Calculated properties

Sr2SiF8 (C2/m), (001) surface, 4.4 Å film; hybrid DFT (HSE06); ionization energy: 9.47 eV
HgSn₅Se₆ (C2/m, monoclinic), (010) surface plane, 12.5 Å film; DFT (PBEsol); ionization energy: 4.43 eV